Crystal  Space group  Functional  Bulk modulus [GPa]
CsAg2VSeS3  Ama2  r²SCAN+rVV10  19
copper(II) selenate  P-1  r²SCAN+U+rVV10  63